1. Al₇Cu₂Y₂La in C2/m, neutral Cu self-interstitial, periodic cell with 36 atoms: DFT (r2SCAN) largest displacement of a host atom 1.055 Å
2. ordered Cd₀.₈Hg₀.₂Te (010) surface in Cm, 9.2-Å-thick slab: DFT-PBEsol IP 5.20 eV
3. GdFeO3-type bismuth manganese trioxide (100) surface, 11.2-Å-thick slab: DFT-PBEsol net magnetic moment μ 0.80 Bohr magnetons per atom
4. CuAsSe in Pnma, (100) surface, 11.6 Å film: DFT (r2SCAN) DOS within ~0.2 eV of EF 0.053 states/eV per atom
5. high-pressure clinoenstatite (MgSiO3) in C2/c, Sb substituting for Si, 1 in 12: hybrid DFT (HSE06) (remark: doubtful: it includes the strain energy of another functional's geometry) energy of substitution 7.01 eV
6. Pt₂YMg in Fm3̄m, neutral Y vacancy, 32-atom supercell, referenced to the pure elements: hybrid DFT (HSE06) (remark: doubtful: it includes the strain energy of another functional's geometry) ΔEf 3.58 eV
7. uranium dibismuthide (101) surface in P4/nmm, 7.9-Å-thick slab: DFT-PBEsol (remark: not the ground state; doubtful) DOS within ~0.2 eV of EF 2.730 states/eV per atom, spin polarisation near the Fermi level 7.69 %, largest local spin magnetic moment μ_spin 2.375 μ_B
8. chromium(III) oxide chloride in Pmmn: LDA+U net magnetic moment μ 1.00 Bohr magnetons per atom
9. ZnAg₂SiO₄ (100) surface in I4̄, 7.4-Å-thick slab: MS0 E_vac − E_CBM 5.36 eV
10. wolframite-type scandium orthoniobate in P2/c, substitutional Ag impurity at the Sc site, substituted fraction x = 1/4: DFT (LDA) total spin magnetic moment of the cell 1.953 μ_B, largest local spin magnetic moment μ_spin 0.691 μ_B
11. CoAsO₄ in Imma: DFT-PBEsol computed width of the largest electronic gap close to EF 1.153 eV, computed energy gap between occupied and unoccupied states 1.153 eV
12. iron trigallide in P4₂/mnm, substitutional Ta impurity at the Fe site, substituted fraction x = 1/8: DFT (r2SCAN) (remark: doubtful) energy of substitution 1.54 eV
13. InAu₆Ag₂Sb in C2: optB86b-vdW (remark: doubtful: it includes the strain energy of another functional's geometry) mixing enthalpy with respect to C2/c AgAu₃Sb and C2/c AgAu₃In -6.053 meV/atom
14. delta′-dititanium nitride in I4₁/amd, substitutional Al impurity at the Ti site, Al doping level: 12.5%: hybrid DFT (HSE06) DOS within ~0.4 eV of EF 0.309 states/eV per atom
15. La3RuSn in P21/m: DFT-PBEsol lowest Γ-point phonon frequency excluding acoustic modes (imaginary reported as negative) 41.99 cm⁻¹
16. M-type gadolinium orthotantalate (010) surface, 16.5-Å-thick slab: DFT (r2SCAN) net magnetic moment μ 1.17 Bohr magnetons per atom
17. La6Bi2AsTe3 in P-1, Pb substituting for Bi, 1 in 6: rev-vdW-DF2 (remark: doubtful: it includes the strain energy of another functional's geometry) energy of substitution 0.84 eV
18. Ta₂Se in P4/nmm, substitutional Zr impurity at the Ta site (14-fold site), substituted fraction x = 1/16: rev-vdW-DF2 DOS within ~0.4 eV of EF 0.581 states/eV per atom
19. NiZrSi in Imm2: optB88-vdW DOS within ~0.4 eV of EF 0.591 states/eV per atom
20. InIr₄Se₈ in I4̄m2, neutral In on the Se site (3-fold site), 26-atom supercell, referenced to the pure elements: DFT (r2SCAN) ΔEf 1.09 eV
21. Ni₆PtFe₇ in P4/mmm: DFT (LDA) ΔHf -0.01 eV/atom
22. hexagonal BaBr2 in P-62m, (10-10) surface, 21.9 Å film: MS1 (remark: doubtful: it includes the strain energy of another functional's geometry) surface formation energy 0.19 J/m2
23. 1T-platinum(IV) sulfide, substitutional Zn impurity at the Pt site, substituted fraction x = 1/9: r2SCAN+rVV10 a 3.563 Å, c lattice constant 4.996 Å, ⟨dNN⟩ (dopant site, 6-fold coordination) 2.459 Å, per-atom volume change ΔV/V0 -3.268 %
24. Ba₄N₂HBr in R3̄m, neutral Ba vacancy (6-fold site), 32-atom supercell, referenced to the pure elements: SCAN+rVV10 (remark: doubtful: it includes the strain energy of another functional's geometry) ΔEf 3.84 eV